Compound & Symmetry & Theory & Minimum optical phonon frequency ω_min at the Γ point (imaginary modes negative) [cm-1] \\
\hline
Ti2Mo5 & C2/m & DFT-PBEsol & 137.5 \\